Calculated properties

Ta2NbC3 (P4/nmm) by HSE06 => ΔHf -0.72 eV atom⁻¹
NbNi2Cu (I4/mmm) by r2SCAN => ρ_calc 9.157 g cm⁻³, nearest-neighbor distance averaged over all atoms 2.581 angstrom, a 3.730 angstrom, c-axis length 7.137 angstrom, ⟨d⟩ from the Nb site to its 12 NNs 2.600 angstrom
Mg3Hf2TiIr3Ga3 (Imm2), +1.2% equibiaxial strain in (001) by r2SCAN => longest center-to-vertex distance in the Mg coordination polyhedron 3.294 angstrom, out-of-plane strain normal to (001) -1.747 %
ZrTa3Si4Te4 (I4mm) by HSE06+D3(BJ) => computed electronic band gap 0.00 eV